Computed values

MnTa4C2S4 in P2/m, (001) surface by the study of adsorption in HSE06+D4 (starting from r2SCAN+rVV10's structures) -> adsorption energy E_ads of CO calculated using HSE06 with the D4 dispersion correction -0.96 eV
(110) cubic double perovskite Ba₂CaMoO₆ surface, slab: large by the study of adsorption in HSE06+D4 (starting from r2SCAN's structures) -> adsorption energy E_ads of CO calculated using HSE06 with the D4 dispersion correction -0.38 eV